Calculated properties

TeGeO4 [Cmmm] by SevenNet-l3i5 (machine-learned potential) (remark: without LO-TO splitting) → top optical phonon 622 cm⁻¹
ordered In0.75Ga0.25H3 [R-3m] by DFT (PBEsol) (remark: without LO-TO splitting) → top optical phonon 1633 cm⁻¹
AlBN2 [R3m], (0001) in-plane biaxial strain of +1% by PET-MAD-S 1.6 (machine-learned potential) (remark: without LO-TO splitting) → top optical phonon 1047 cm⁻¹
CoCu [Pmmn] by DFT (PBEsol) (remark: without LO-TO splitting) → top optical phonon 277 cm⁻¹